Computed values

PBEsol+DMFT run on AuPdSn4 in I-4m2 finished: calculated Eg = 0.00 eV
r2SCAN run on Co4PtTi5 in P4/mmm finished: lattice parameter a = 2.973 Å, c = 15.62 Å, ρ_calc = 8.063 g/cc, average nearest-neighbour interatomic distance = 2.600 Å
WC run on TeV in Cmcm, under uniaxial strain of +2.4% in the [100] direction finished: highest spin magnetic moment among all atomic sites = 1.811 μ_B
LC-ωPBE run on AlCu2GaSe4 in Aem2 finished: calculated minimum vertical band gap = 5.534 eV
HSE06 run on Mg5BeSSe5 in R3 finished: calculated Eg = 3.90 eV
r2SCAN+D3(BJ) run on Zr2SnSe6 in P-31m (remark: doubtful: the gap is so narrow that the bands may be crossed or inverted) finished: calculated minimum vertical band gap = 0.429 eV
LDA run on NiPt4RuSi4 in Amm2 (remark: doubtful) finished: electronic density of states near the Fermi level (within about 0.2 eV) = 0.413 states/eV per atom
r2SCAN+D3(BJ) run on GaSb3S3Te3 in Pm finished: ρ_calc = 5.523 g/cc, average nearest-neighbour interatomic distance = 2.689 Å, lattice parameter a = 6.966 Å, cell length b = 3.937 Å, c = 10.29 Å, β (conventional cell) = 103.0 °
GFN1-xTB (tight binding) run on Ni4GeSi3 in P4mm finished: cell volume per atom = 13.4 Å^3/atom
PBEsol run on B2NbW in P1, P1 ordering, 60% unlike pairs (remark: doubtful: it relaxed to a cell whose proportions differ from the given one's by over 8%) finished: cell volume per atom = 10.7 Å^3/atom
r2SCAN run on BaH6Te in C2 finished: CBM effective mass = 0.32 m_e
HSE06 run on L12 AlPt3, (110)-plane biaxial strain: +0.8% finished: cell volume per atom = 14.7 Å^3/atom
GW (G0W0@r2SCAN) run on TlVF8 in Amm2 finished: calculated Eg = 4.07 eV
PBEsol run on Ta4CrW3N4 in I4mm, +3% biaxial strain in the (001) plane, other dimensions held finished: electronic density of states near the Fermi level (within about 0.4 eV) = 0.339 states/eV per atom, ΔE vs. the undeformed cell = 51.58 meV atom⁻¹, average in-plane stress (tensile positive) = 21.44 GPa
sX-LDA run on LiRhTaTl in F-43m finished: cell volume per atom = 15.4 Å^3/atom
DD-r2SCANH run on ordered Ga0.2Al0.8N in I4/m finished: calculated minimum vertical band gap = 5.963 eV